- aqueous-phase scission of the silicon–oxygen bond in Si(OSiH3)2F-OSiH3 (a molecular model for SiO2) by H3PO4, 3 additional explicit water molecules, 1 M etchant, associative pathway, not the lowest path found: LC-ωPBE-D3(BJ)/SMD//B3LYP-D4 (remark: this method missed its lab check) largest free energy barrier at 25 °C measured from the reactants or any preceding minimum 60.2 kJ/mol
- amorphous In-Ga-Zn-O (In:Ga:Zn = 1:2:1), In atom (with a share of the trapped electrons; neighbours O at 2.10, 2.16 and 2.35 Å; nearest metal Zn at 2.76 Å; 2.58 Å from the defect) at interstitial H (charge -1; as a hydroxyl; nearest metals Ga at 2.4 Å, Zn at 2.5 Å, Zn at 2.5 Å, In at 2.6 Å and Ga at 2.8 Å): r²SCAN (remark: a learned potential made the glass; metals trap two of the electrons, and in HSE06 such forms are almost never as stable as charge +1) additional s electron count in the atom's sphere compared with its defect-free value 0.26
- MeNH2 adsorbed on Si(111), with one H on each top Si atom, undissociated, 0.87 molecules/nm²: HSE06-D3//r2SCAN+rVV10 (remark: not checked against measurements) adsorption energy E_ads (negative = exothermic) -0.24 eV
- underdense amorphous InGaZnO4 of density 4.75 g/cm³, Zn atom (bonded to 4 O; 3.94 Å from the defect) at interstitial H (charge -1; as a hydroxyl; nearest metals Ga at 2.4 Å, Zn at 2.6 Å, In at 2.6 Å, Ga at 3.0 Å and Ga at 3.1 Å): r²SCAN (remark: such values missed their lab check; a learned potential made the glass; metals trap two of the electrons, and in HSE06 such forms are almost never as stable as charge +1; includes a lasting rearrangement of the glass) ⁶⁷Zn quadrupole coupling constant (C_Q) 23.1 MHz, asymmetry ηQ of the quadrupole coupling tensor 0.50